Computed values

Task: estimate the rigid-ion Morse (force field) result for Sr2ZrTiO6 in P4/mbm.
Answer: V/N 13.1 Å3/atom